Simulation summary

According to RPBE, diffusion of the Si self-interstitial along the coincidence interface of B20 CoSi(001) with Ti(0001) (6:15 lattice match, 0° rotation, strains of 3.4% and -0.5% in Ti) (remark: the same calculation in r2SCAN missed its lab check; an idealized interface; metastable, as the host can rebuild around the defect; not relaxed in its magnetic state; the defect's lowest form includes an antisite, and might come apart; the interface was relaxed in a higher electronic state) has a segregation energy from the same defect in bulk CoSi (negative if bound) of -5.23 eV.